* amorphous SiO2 with 4.1 OH per nm², reaction [C2H3O2]* + HfCp(OMe)3 → OMe* + [C2H3O2]Hf(C5H5)(OMe)2 (HfCp(OMe)3 = (cyclopentadienyl)trimethoxohafnium) at a full inhibitor layer of acetic acid (bound by AcOH + OH* → C2H3O2* + H2O; 3.4 per nm²), less one molecule per cell,, 1.45 nm² cell, gas at 10 Pa: transition-state theory on rev-vdW-DF2//r2SCAN+rVV10 (remark: not checked against measurements; one patch of a glass that a learned potential made; the slab has a lower form; with estimated vibrations) log10 of the rate constant of the reaction from the adsorbed state in s⁻¹ (250 °C) 2.4